When AsPdTm [Pnma] is calculated with DFT (r2SCAN), the absorption cross section per particle volume (C_abs/V) for a small sphere immersed in water, 400 to 700 nm is 10 μm²/μm³ and the absorption cross section per particle volume (C_abs/V) for a small sphere immersed in water, 700 to 1350 nm is 2.6 μm²/μm³.

We ran DFT (r2SCAN) on alumina [Pbca] and found that its m_h* along c is 1.9 m₀, its hole mass along the a-axis is 3.2 m₀ and its hole effective mass along b is 3.9 m₀.